Simulation summary

formula  symmetry  case  theory  remark  result
Al2BiLaO6  R32  -  r2SCAN meta-GGA  doubtful: it includes the strain energy of another functional's geometry  formation enthalpy -3.0 eV per atom
LaNbC2  P4/mmm  on the lattice of ScNbC2  MACE-MPA-0 (machine-learned potential)  without LO-TO splitting  highest Γ-point phonon frequency 672 cm⁻¹
Al2GaInN4  P-42m  +1% uniaxial deformation along [100]  PET-OMat-S (machine-learned potential)  -  V/N 12 Å³ per atom
MgHgSeTe  R3m  -  DFT (PBEsol)  -  second-order elastic constant C33 61.00 GPa; second-order elastic constant C44 11.15 GPa; νH 0.354; aggregate compressional wave velocity VP 3.201 km s⁻¹; transverse acoustic velocity vT in polycrystalline form 1.523 km s⁻¹; Debye temperature derived from elastic moduli 163.3 K
AlGa2PAs2  Pm  +1% equibiaxial strain in (001)  DFT (PBEsol)  -  longest Al–neighbour distance in the first coordination sphere 2.459 angstrom; strain component in the direction normal to (001) -0.501 %
GaAlAs2  Cm  Cm atomic arrangement with 44% mixed pairs  GFN1-xTB (tight binding)  -  V/N 23 Å³ per atom
MoSeTe  -  isolated sheet, strained +2.4% along both in-plane axes  HSEsol  -  theoretical Eg (direct) 1.685 eV
NiAg4  C2/m  -  EAM (force field)  -  incompressibility 116 GPa